Simulation summary

MFM capacitor at 0 V (ferroelectric: Pca21 Hf0.5Zr0.5O2 (111), both electrodes: Ir (111)), thickness 10 cation planes, ordered alloy, fcc Ir electrodes strained onto the film, abrupt single-domain, P with respect to cubic fluorite, at the electrode the polarization points away from | r2SCAN+rVV10 (remark: not checked against measurements) | interfacial O–Ir contact density (O in the film, Ir in the electrode): 8.8 per nm² | minimum distance between O in the film and Ir in the electrode: 1.98 Å | average length of interfacial contacts between O atoms of the film and Ir atoms of the electrode: 2.14 Å | interfacial Hf–Ir contact density (Hf in the film, Ir in the electrode): 15.5 per nm² | minimum distance between Hf in the film and Ir in the electrode: 2.99 Å | average length of interfacial contacts between Hf atoms of the film and Ir atoms of the electrode: 3.45 Å